DFT results

We ran r²SCAN on Hf3NbC4 (space group Pmmm) and found that its incompressibility is 270 GPa.